Simulation summary

PBEsol on r²SCAN+rVV10 geometries predicts that a freestanding HfO2 membrane with (111) faces and 6 cation layers, derived from the monoclinic P21/c polymorph (bare, Ti_Hf doping, 1 per 49 Å² cell, dopants in the topmost cation layer) (remark: not checked against measurements) has a dopant formation energy with rutile TiO2 as source and monoclinic HfO2 as sink of -0.074 eV per Ti and an E_vac offset change vs. undoped film (dopant-side face − far face) of 0.23 eV. one-shot HSE06 on r²SCAN+rVV10 orbitals and geometries gives a freestanding ZrO2 membrane with (111) faces and 6 cation layers, derived from the monoclinic P21/c polymorph (bare, 1 Ti_Zr per 49 Å² cell, dopants in the second cation layer) (remark: not checked against measurements) a dopant formation energy with rutile TiO2 as source and monoclinic ZrO2 as sink of 0.230 eV per Ti. LDA on r²SCAN+rVV10 geometries gives a free-standing rutile (P42/mnm) SnO2(110) slab with 6 cation layers (2×1 cell, bare, 1 Ti_Sn per 43 Å² cell, dopants in the middle layers) (remark: not checked against measurements) a solution energy (taking up rutile TiO2 and giving off rutile SnO2) of 0.444 eV per Ti and an unsigned change in vacuum-level step relative to the undoped film of 0.11 eV.